We ran HSE06 ΔSCF on r2SCAN+rVV10 geometries on a surface Zr atom (bonded to 6 O, and to Cl of the adsorbate; 1.5 Å below the adsorbate-free surface's top heavy atom) beside intact adsorbed SiH2Cl2 on hydroxylated monoclinic ZrO2(-111) surface (4.5 bridging OH/nm²) (0.75 nm⁻² coverage) (remark: its lab check passed, but had no case like this; its calibration, in a metal, may not carry over; at best metastable, as a reacted form is lower; a bond of the surface opens; less sure for a transition metal in a compound) and found that its core-level Zr 3d5/2 binding energy (from the vacuum level of the adsorbate-free surface, calibrated to one measured line) is 186.26 eV.